{"formula": "Fe3N2", "sg": "I4/mmm", "case": "spins alternating (100) planes", "xc": "vdW-DF", "mean density of states in a window of roughly ±0.4 eV centred on E_F [states/eV per atom]": 1.116, "highest spin moment of any atom [Bohr magnetons]": 2.617}